First-principles data

r²SCAN molecular dynamics predicts that the recoil ejection of AlF from the surface of clean Al(111) surface after addition of 10.9 F/nm² (kick along the outward normal to the group AlF as a whole with ligands that it shared with its neighbours, which has 6 Al-Al and 1 F-Al bonds to the surface and whose Al lies 4.28 Å below the highest atom, 0.83 nm² cell at 0 K) (remark: this method missed its lab check on differences between elements' cohesive energies; it probably has to squeeze past another atom; the threshold for a recoil of one of its atoms alone could be quite different) has a minimum recoil kinetic energy needed to escape the surface of 4.26 eV and a threshold recoil energy normalized to the frozen-atom removal energy of 0.93.